Calculated properties

compound, space group, system, method, typical nearest-neighbor distance d(Al–Al) [Å], typical separation of Al from its nearest Si neighbour [Å], typical separation of Al from its nearest Ru neighbour [Å], typical nearest-neighbor distance d(Si–Si) [Å], typical separation of Si from its nearest Ru neighbour [Å], typical nearest-neighbor distance d(Ru–Ru) [Å]
RuAl, Pm-3m, "randomly placed Si atoms on Al sites, 25.0 per 100 lattice sites, or 50% of the Al sites", DFT (PBEsol), 2.89, 2.91, 2.53, 2.96, 2.47, 2.86